InSiO3 (#162) by r2SCAN meta-GGA => lattice thermal conductivity in its best direction at 300 K by the Boltzmann equation in r2SCAN 28.91 W/(m K)
SrLa2Se4 (I-42d) by strained cells' levels (r2SCAN, without spin-orbit coupling) => electrons' deformation potential 1.8 eV